{"compound": "interface between Pt(001) and LiGaO₂(010)", "method": "r2SCAN+rVV10", "equilibrium interfacial distance d0 [Å]": 2.07}
{"compound": "KNbO₃/Ba₀.₅Sr₀.₅Hf₀.₇₅Ti₀.₂₅O₃ heterojunction, (001) orientation, at the in-plane lattice constant of Ba₀.₅Sr₀.₅Hf₀.₇₅Ti₀.₂₅O₃", "method": "a dielectric-dependent hybrid+SOC", "valence band offset of KNbO₃ with respect to Ba₀.₅Sr₀.₅Hf₀.₇₅Ti₀.₂₅O₃ [eV]": 0.532, "theoretical bandgap of KNbO₃ [eV]": 2.717, "theoretical bandgap of Ba₀.₅Sr₀.₅Hf₀.₇₅Ti₀.₂₅O₃ [eV]": 4.596}